Calculated properties

Compound, Space group, Functional, Remark, Result
CuRu4Ta3, "Pmmm, #47", r2SCAN, -, G-modulus 96.1 GPa; E-modulus 257 GPa; transverse contraction ratio 0.34; calculated density 14 g cm⁻³; bulk modulus (K) 259 GPa; universal elastic anisotropy index 0.55
BrH2Pm, "P-3m1, #164", r²SCAN+rVV10, -, m_e* (∥ ab) 0.85 m_e; electron effective mass along [001] 1.0 m_e
Ca3Ga2Pd4, "C2/m, #12", r2SCAN, -, elastic stiffness C44 33.8 GPa; elastic stiffness C55 16.2 GPa; elastic stiffness C66 22.8 GPa; elastic stiffness C15 0.4 GPa; elastic stiffness C25 6.3 GPa; elastic stiffness C35 2.6 GPa
As4Ni4Ti3, "Pm, #6", r2SCAN, -, density of electronic states at ε_F 0.21 per eV per atom
CsZn2(BO3)F2 (cesium zinc borate fluoride), "R32, #155", r2SCAN, -, minimum boron–oxygen bond distance d_min 1.37 Å; minimum zinc–fluorine bond distance d_min 1.87 Å; minimum cesium–fluorine bond distance d_min 3.07 Å
Al2PdTi, "P4/mmm, #123", r2SCAN, -, atomic volume 15.1 Å³ per atom
Ba2Br5Cs, "P2_1/c, #14", r²SCAN+rVV10, -, effective mass of electrons along the crystallographic b axis 0.69 m_e; electron mass 15° off the a-axis 0.76 m_e; electron effective mass m_e* at 15° from the (001) normal 0.81 m_e
La3Ta2As2N4, I4/mmm, r2SCAN, -, Fermi-level DOS projected onto La 5d orbitals (per eV per La atom) 0.086; Fermi-level DOS projected onto La 4f orbitals (per eV per La atom) 0.037; Fermi-level DOS projected onto Ta 5d orbitals (per eV per Ta atom) 0.30; Fermi-level DOS projected onto As 4s orbitals (per eV per As atom) 0.002; Fermi-level DOS projected onto As 4p orbitals (per eV per As atom) 0.15; Fermi-level DOS projected onto N 2p orbitals (per eV per N atom) 0.026
K3NaO9Re2, "P6_3/mmc, #194", r²SCAN shifted to the HSE06 gap, -, RI at 589 nm (polarization ⊥ c) 2.03; index of refraction for c-polarized light (589 nm) 1.97
Pd2SbY, "Fm-3m, #225", r2SCAN, elastically unstable, elastic stiffness C11 106 GPa; elastic stiffness C12 119 GPa; elastic stiffness C44 36.5 GPa
As4Co3IrLa2, "P-4m2, #115", r2SCAN, -, density of electronic states at ε_F 0.47 per eV per atom
NiTa2O6 (nickel tantalate), "P4_2/mnm, #136", r²SCAN+U, -, electric field gradient V_zz at Ni 0.97 ×10²¹ V/m²; asymmetry parameter of the electric field gradient at Ni 0.33; magnitude of the Ni quadrupole coupling constant 3.78 MHz; highest ν_NQR(Ni) 1.93 MHz; electric field gradient V_zz at Ta 8.83 ×10²¹ V/m²; asymmetry parameter of the electric field gradient at Ta 0.90